## amorphous Ga-Zn oxide (Ga:Zn = 1:2), Zn atom (bonded to 4 O; 2.33 Å from the defect) at interstitial H (charge +1; as a hydroxyl; nearest metals Zn at 2.3 Å, Ga at 2.4 Å, Ga at 2.8 Å, Zn at 3.0 Å and Zn at 3.1 Å)
HSE06 on r²SCAN geometries results
remark: such values missed their lab check; a learned potential made the glass; includes a lasting rearrangement of the glass
⁶⁷Zn quadrupole coupling C_Q (eQV_zz/h): 23.0 MHz

## amorphous InGaZnO4, Zn atom (bonded to 4 O; 2.96 Å from the defect) at an O vacancy holding one H (charge -1; as H on metal; the missing O was bonded to 1 Ga and 2 Zn; nearest metals Ga at 1.8 Å, Zn at 2.1 Å, In at 2.5 Å, Zn at 3.0 Å and Zn at 3.4 Å)
LAK on r²SCAN geometries results
remark: such values missed their lab check; a learned potential made the glass; metals trap two of the electrons, and in HSE06 such forms are almost never as stable as charge +1; includes a lasting rearrangement of the glass
⁶⁷Zn quadrupole coupling C_Q (eQV_zz/h): 32.3 MHz